Computed values

crystal; symmetry; system; experiment; method; remark; result
B20 NiSi; P213; -; -; GGA-PBEsol; -; density of electronic states g(E) within roughly 0.4 eV on either side of the Fermi level 0.352 states/eV per atom
rock-salt LiCl; Fm-3m; neutral Li vacancy, 32-atom cell, Li-rich; -; vdW-DF-cx; -; E_f 5.0 eV
TiNbC2; #166; -; -; r²SCAN; -; "density of electronic states g(E) within roughly 0.2 eV on either side of the Fermi level 0.303 states/eV per atom; average band velocity magnitude at E_F 6.501 10⁵ m/s"
ScHf3; #194; (10-10) face, film thickness 11.1 Å; -; rVV10; -; calculated bandgap 0.0 eV
hexagonal zinc telluride; #186; -; ZnTe (F-43m): formation enthalpy -117.57 kJ/mol; AM05; doubtful: it includes the strain energy of another functional's geometry; formation energy -0.4 eV atom⁻¹
rhombohedral bismuth telluride; #166; -; hole mass 0.21 m_e (300 K); LDA (VWN); -; hole effective mass (harmonic mean over directions) 0.143 m_e
D019 Mg0.75Cd0.25; -; (0001) face, film thickness 5.1 Å; -; GGA-PBEsol; -; WF 3.8 eV
CsCuCl2Br; #63; (100) face, film thickness 14.5 Å; -; r²SCAN; doubtful: it includes the strain energy of another functional's geometry; surface formation energy 0.2 J m⁻²
ScInAl2N4; P3m1; (11-20) surface, 5.0 Å film; -; PET-OMat-S+D3(BJ) (machine-learned potential); -; surface formation energy 1.9 J m⁻²
MnCo; #221; (110) face, film thickness 4.0 Å; -; r²SCAN; -; "density of electronic states g(E) within roughly 0.2 eV on either side of the Fermi level 0.985 states/eV per atom; spin polarization near the Fermi level -49.48 %; maximum local spin moment 3.585 Bohr magnetons"
Mn2CoPd; #123; (110) face, film thickness 6.2 Å; -; r²SCAN; -; net magnetic moment μ 2.4 μB per atom
ordered W0.75Mo0.25; #71; (010) face, film thickness 4.5 Å; -; r²SCAN; -; WF 4.6 eV